{"compound": "orthorhombic HfO₂", "space_group": "Pca2₁", "system": "yttrium–hydrogen complex (Y_{Hf}–Hᵢ), charge +1, spin 1/2, about C1 symmetry, nucleus: O with 2 Hf at 2.10 to 2.15 Å, 1 O at 2.36 Å and 1 Y at 2.39 Å, with the most spin", "method": "r²SCAN on HSE06 geometries", "remark": "the electron may be partly the host's own", "oxygen-17 quadrupole coupling constant (QCC) [MHz]": -9.06, "Voronoi atomic spin population ρ [electrons]": 0.553}
{"compound": "monoclinic ZrO₂", "system": "cobalt substituting for zirconium (Co_{Zr}), charge 0, spin 5/2, about C1 symmetry, nucleus: O with 1 Co at 2.06 Å and 3 Zr at 2.13 to 2.24 Å, 2.06 Å from the atom with the most spin", "method": "r²SCAN on HSE06 geometries", "oxygen-17 quadrupole coupling constant (QCC) [MHz]": -1.94, "Voronoi atomic spin population ρ [electrons]": 0.096}